Within r2SCAN, Li replacing Cu (site 1 of 2) in permingeatite (Cu<sub>3</sub>SbSe<sub>4</sub>) (on 1 of 12 sublattice sites) is found to have a unit-cell parameter a of 5.682 Å, a c of 11.31 Å, an average distance from the dopant site to its 4 nearest neighbors of 2.525 Å and a volume change per atom of 0.789 %.
Within r2SCAN, a CoV<sub>2</sub>BaO<sub>8</sub>(11-20) slab (space group P-3) (7.7 Å thick film) is found to have a nearest-neighbor distance averaged over all atoms of 1.770 Å, a slab thickness d between the centres of the outermost atoms of 7.841 Å and a minimum interatomic distance of 1.598 Å.
Within rSCAN, B<sub>5</sub>P<sub>2</sub>AsSb<sub>2</sub> (space group P1) is found to have a calculated E<sub>gap</sub> of 1.14 eV.
Within MACE-MPA-0 (machine-learned potential), Au<sub>2</sub>RhIr<sub>3</sub>La<sub>4</sub> (space group Cm) is found to have a Voigt–Reuss–Hill shear modulus of 26.01 GPa, an E<sub>VRH</sub> of 71.02 GPa, a maximum zone-centre vibrational frequency of the computational cell of 130.1 cm-1, a mixing enthalpy with respect to Cmmm La<sub>2</sub>Rh<sub>2</sub>Au and Cmmm La<sub>2</sub>Ir<sub>2</sub>Au of 0.248 meV atom⁻¹, an isotropic Poisson ratio (VRH) of 0.365 and a longitudinal sound speed in the polycrystalline material of 3.280 km s⁻¹.
a ZnCo<sub>2</sub>Sc<sub>2</sub>(100) slab (space group Immm) (9.8 Å thick film) was studied in vdW-DF2, where its density of states within about 0.2 eV of the Fermi energy equals 0.741 states/eV per atom.
Zr replacing Pd (site 1 of 2) in D022 Pd<sub>3</sub>Nb (on 1 of 27 sublattice sites) was studied in HSE06, where its energy of substitution equals 0.83 eV.
Sn replacing Al in AlBa<sub>3</sub>N<sub>3</sub> (space group P6<sub>3</sub>/m) (on 1 of 6 sublattice sites) was studied in HSE06, where its calculated maximum gap around the Fermi energy equals 0.896 eV and its calculated HOMO-LUMO gap equals 0.000 eV.
Within rVV10, V<sub>2</sub>Se<sub>3</sub> (space group C2/m) (remark: without LO-TO splitting) is found to have a highest phonon wavenumber at q = 0 (without LO–TO splitting) of 334 cm-1.
A neutral vacant Al site in Al<sub>4</sub>NiRu<sub>3</sub> (space group I4/mmm) (32-atom host supercell) was studied in r2SCAN, where its density of states within about 0.4 eV of the Fermi energy equals 0.577 states/eV per atom.
Within PBEsol, the (001) surface of YbPtGe (space group Pnma) (11.2 Å film) is found to have a surface formation energy of 1.50 J/m^2.
Within HSE06, Ti replacing Ir in rutile-type IrO<sub>2</sub> (on 1 of 8 sublattice sites) is found to have an energy of substitution of -6.88 eV.
Within LDA (VWN), NaCl-type ScS is found to have a density of states within about 0.4 eV of the Fermi energy of 0.566 states/eV per atom.
Within PBEsol, Cu replacing Cd in CdCs<sub>2</sub>S<sub>2</sub> (space group Ibam) (on 1 of 6 sublattice sites) is found to have a total spin magnetic moment of the cell of 1 Bohr magnetons and a largest atomic spin magnetic moment of 0.341 Bohr magnetons.
Within HSE06, In<sub>2</sub>Ni<sub>4</sub>Sr (space group I4/mcm) (remark: doubtful: it includes the strain energy of another functional's geometry) is found to have a formation energy from the elements of -0.16 eV atom⁻¹.
half-Heusler BiNiZr was studied in MACE-MPA-0 (machine-learned potential), where its bulk modulus B<sub>0</sub> equals 117 GPa.
Ta<sub>4</sub>Sr<sub>3</sub>O<sub>12</sub> (space group Im-3) was studied in r2SCAN, where its unit-cell parameter a equals 7.987 Å.